Calculated properties

SnGeAs₂ (Ima2) was studied in r2SCAN, where its stiffness coefficient c11 equals 167 GPa, its stiffness coefficient c12 equals 44.3 GPa, its stiffness coefficient c13 equals 23.2 GPa, its stiffness coefficient c22 equals 165 GPa, its stiffness coefficient c23 equals 20.5 GPa and its stiffness coefficient c33 equals 98.5 GPa.
BaLaAl₂Ge (Cmcm) was studied in r2SCAN, where its stiffness coefficient c44 equals 25.6 GPa, its stiffness coefficient c55 equals 48.7 GPa and its stiffness coefficient c66 equals 17.2 GPa.
V₃W₂ (C2/m) was studied in r2SCAN, where its stiffness coefficient c46 equals -19.1 GPa.
LiFeP2O7 (P21) was studied in r2SCAN+U, where its stiffness coefficient c44 equals 55.9 GPa, its stiffness coefficient c55 equals 41.5 GPa, its stiffness coefficient c66 equals 60.1 GPa, its stiffness coefficient c15 equals -27.1 GPa, its stiffness coefficient c25 equals -22.3 GPa and its stiffness coefficient c35 equals -22.2 GPa.
HgAsP (P3m1) was studied in r2SCAN+rVV10, where its stiffness coefficient c11 equals 102 GPa, its stiffness coefficient c12 equals 19.8 GPa, its stiffness coefficient c13 equals 11.8 GPa, its stiffness coefficient c33 equals 29.7 GPa, its stiffness coefficient c44 equals 3.0 GPa and its stiffness coefficient c14 equals -4.1 GPa.
K₃In₂P₃ (Cmcm) was studied in r2SCAN+rVV10, where its stiffness coefficient c44 equals 11.4 GPa, its stiffness coefficient c55 equals 8.7 GPa and its stiffness coefficient c66 equals 8.7 GPa.
AlOCl (Pmmn) was studied in r2SCAN+rVV10, where its stiffness coefficient c11 equals 223 GPa, its stiffness coefficient c12 equals 74.6 GPa, its stiffness coefficient c13 equals 9.9 GPa, its stiffness coefficient c22 equals 226 GPa, its stiffness coefficient c23 equals 11.5 GPa and its stiffness coefficient c33 equals 37.3 GPa.
Na₃Fe₂SbO₆ (C2/m) was studied in r2SCAN+U, where its stiffness coefficient c44 equals 41.9 GPa, its stiffness coefficient c55 equals 49.9 GPa, its stiffness coefficient c66 equals 15.6 GPa, its stiffness coefficient c15 equals 3.5 GPa, its stiffness coefficient c25 equals 0.5 GPa and its stiffness coefficient c35 equals 5.4 GPa.
NaSb (P2₁/c) was studied in r2SCAN+rVV10, where its stiffness coefficient c44 equals 10.7 GPa, its stiffness coefficient c55 equals 12.0 GPa, its stiffness coefficient c66 equals 9.6 GPa, its stiffness coefficient c15 equals 5.5 GPa, its stiffness coefficient c25 equals -1.2 GPa and its stiffness coefficient c35 equals -2.3 GPa.
Within r2SCAN, Ni₆SnAs (P4/mmm) is found to have a stiffness coefficient c11 of 273 GPa, a stiffness coefficient c12 of 161 GPa, a stiffness coefficient c13 of 153 GPa, a stiffness coefficient c33 of 282 GPa, a stiffness coefficient c44 of 90.6 GPa and a stiffness coefficient c66 of 91.3 GPa.
HfTi₃Rh₂ (P4mm) was studied in r2SCAN, where its stiffness coefficient c11 equals 283 GPa, its stiffness coefficient c12 equals 107 GPa, its stiffness coefficient c13 equals 124 GPa, its stiffness coefficient c33 equals 232 GPa, its stiffness coefficient c44 equals 93.4 GPa and its stiffness coefficient c66 equals 75.7 GPa.
Within r2SCAN, YNiSi (Pnma) is found to have a stiffness coefficient c44 of 91.5 GPa, a stiffness coefficient c55 of 71.4 GPa and a stiffness coefficient c66 of 64.6 GPa.
Within r2SCAN, BaScO₂F (P4/mmm) is found to have a stiffness coefficient c11 of 252 GPa, a stiffness coefficient c12 of 89.4 GPa, a stiffness coefficient c13 of 57.7 GPa, a stiffness coefficient c33 of 245 GPa, a stiffness coefficient c44 of 65.7 GPa and a stiffness coefficient c66 of 94.2 GPa.
Sr₃Ag₂In₉ (Immm) was studied in r2SCAN, where its stiffness coefficient c44 equals 33.8 GPa, its stiffness coefficient c55 equals 21.9 GPa and its stiffness coefficient c66 equals 35.3 GPa.
Within r2SCAN, Y₂AlSn₂ (Immm) is found to have a stiffness coefficient c44 of 25.7 GPa, a stiffness coefficient c55 of 52.2 GPa and a stiffness coefficient c66 of 40.5 GPa.
Sr₂YZrAs₄ (P2/m) was studied in r2SCAN+rVV10, where its stiffness coefficient c46 equals 21.6 GPa.